- PtAg3 (space group Pm-3m): HISS volume 16.8 Å3/atom
- MgSc3Ag2 (space group P4/mmm): DFT-HSE06 (remark: without LO-TO splitting) highest optical phonon frequency at Γ 259 cm^-1